| Formula | Symmetry | System | Theory | Remark | Surface energy σ [J/m²] |
|---|---|---|---|---|---|
| Ge2PbSi | R3m, No. 160 | (11-20) face, 6.2 Å thick | PBEsol | - | 0.7 |
| MoSi3C4 | P3m1 | (11-20) surface, 4.6 Å film | r²SCAN+rVV10 | doubtful: it includes the strain energy of another functional's geometry | 2.7 |
| Co6Cu | R-3m | (11-20) surface, 4.9 Å film | EAM (force field) | - | 2.2 |
| InGaAlN3 | Cm | (010) surface, 4.9 Å film | PET-OMat-S (machine-learned potential) | - | 1.7 |
| CHfNZr | R3m, No. 160 | (11-20) face, 4.9 Å thick | r2SCAN | doubtful: it includes the strain energy of another functional's geometry | 3.5 |
| PbSnSe2 | R-3m | (11-20) surface, 6.4 Å film | MACE-MPA-0 (machine-learned potential) | - | 0.4 |
| Ag2CoCu | C2/m, No. 12 | (010) face, 6.7 Å thick | SevenNet-0 (machine-learned potential) | - | 1.1 |
| Al3As3GaSb | Cm, No. 8 | (010) face, 4.1 Å thick | LDA | - | 0.7 |
| AlAs2In2Sb | Imm2, No. 44 | (010) face, 4.3 Å thick | SevenNet-0+D3(BJ) (machine-learned potential) | - | 0.6 |
| In3PSb2 | P3m1 | (11-20) surface, 8.9 Å film | PBEsol | - | 0.4 |
| rutile O2V | P4_2/mnm, No. 136 | (100) face, 13.6 Å thick | revPBE | doubtful: it includes the strain energy of another functional's geometry | 0.4 |
| Si3C | P3m1 | (11-20) surface, 5.1 Å film | PBEsol | doubtful: it includes the strain energy of another functional's geometry | 1.1 |
| GaInMgO4 | R3m, No. 160 | (11-20) face, 8.3 Å thick | MACE-MPA-0 (machine-learned potential) | - | 1.1 |
| CdMgS4Zn2 | Cm, No. 8 | (010) face, 3.9 Å thick | PET-OMat-S (machine-learned potential) | - | 0.3 |
| CoMn2 | Fmmm, No. 69 | (001) face, 18.0 Å thick | MACE-MPA-0 (machine-learned potential) | - | 2.9 |
| B3As2Sb | P3m1 | (11-20) surface, 7.0 Å film | revTPSS | doubtful: it includes the strain energy of another functional's geometry | 1.2 |
| Al2As3Ga3Sb2 | I-4m2, No. 119 | (100) face, 8.4 Å thick | LDA | doubtful: it includes the strain energy of another functional's geometry | 0.7 |
| GeSc | Cmcm, No. 63 | (010) face, 5.1 Å thick | PBE | - | 1.0 |
| zircon GdO4V | - | (110) face, 10.3 Å thick | PBE | - | 0.7 |
| BeGeP4SnZn | I-4, No. 82 | (100) face, 8.1 Å thick | revPBE | doubtful: it includes the strain energy of another functional's geometry | 0.9 |
| C3Si | R3m | (11-20) surface, 5.7 Å film | SevenNet-l3i5 (machine-learned potential) | - | 0.4 |
| zinc-blende ClCu | F-43m, No. 216 | (110) face, 16.8 Å thick | PBE+D3 | doubtful: it includes the strain energy of another functional's geometry | 0.2 |
| fcc Ir | - | (001) face, 11.5 Å thick | PBE | doubtful: it includes the strain energy of another functional's geometry | 2.9 |
| Al5As3PSb | R3m, No. 160 | (11-20) face, 8.1 Å thick | PET-MAD-S 1.6 (machine-learned potential) | - | 0.8 |